First-principles data

GdDyH2Br4 (space group P-6m2); r2SCAN+rVV10; m* of holes parallel to the (001) plane: 1.7 mₑ; hole effective mass along the c axis: 1.1 mₑ
V5CrMn4 (space group P4/mmm); r²SCAN; ε′(633 nm): 8.4; imaginary part of the dielectric function at 633 nm: 18
ScPd4Ag3 (space group I4/mmm); r²SCAN; σ_abs/V for a small spherical nanoparticle in water at λ = 400–700 nm: 14 μm²/μm³; σ_abs/V for a small spherical nanoparticle in water at λ = 700–1350 nm: 5.1 μm²/μm³
Ca3ZnAl3Si2 (space group P-62m); r²SCAN; reflectance at 450 nm: 57 %; reflectance at 550 nm: 59 %; reflectance at 633 nm: 60 %; reflectance at 650 nm: 60 %
GaGeI (space group Cmcm); r2SCAN+rVV10; in-plane me*: 0.18 mₑ; DOS effective mass md* of the conduction band: 0.54 mₑ; 300 K effective density of conduction-band states NC: 1e+19 per cm³; energy separation to the next conduction band: 0.00 eV; hole effective mass mh*: 0.16 mₑ; hole eff. mass (in-plane): 0.11 mₑ
Rb6SbO5Cl (space group F-43m); r2SCAN with spin–orbit coupling; Eg (r2SCAN+SOC): 1.52 eV
Ba(BrO3)2·H2O (space group C2/c); r²SCAN; hydrostatic pressure coefficient of the energy gap: -40.3 meV/GPa; calculated volume deformation potential of the band gap aV: 1.37 eV; calculated volume deformation potential of the minimum direct band gap: 1.36 eV; B: 34.0 GPa
C14H26MnO20S2 (space group P-1); r2SCAN+U+rVV10; average Bader volume of Mn: 10.2 Å^3; average Bader volume of H: 2.8 Å^3; average Bader volume of C: 9.2 Å^3; average Bader volume of O: 17.8 Å^3; average Bader volume of S: 5.3 Å^3
RbPb2P5O15 (space group Pc); r2SCAN shifted to the HSE06 gap with spin–orbit coupling; RI (long-wavelength limit): 1.72; electronic part of the relative permittivity (εel): 2.95; refractive index at a wavelength of 589 nm: 1.74; birefringence in the long-wavelength limit: 0.012; birefringence (λ = 589 nm): 0.013; Abbe's number: 44
MnCr4Te8 (space group R-3m); r2SCAN+rVV10; electronic density of states N(EF) with SO coupling: 0.30 per eV per atom
BaSrPdO3 (space group Imm2); r²SCAN; average Ba Bader charge: 1.50 e; average Sr Bader charge: 1.58 e; average Pd Bader charge: 0.71 e; average O Bader charge: -1.26 e
YCu3S3 (space group P-31m); r²SCAN; average Bader volume of Y: 14.1 Å^3; average Bader volume of Cu: 12.8 Å^3; average Bader volume of S: 23.2 Å^3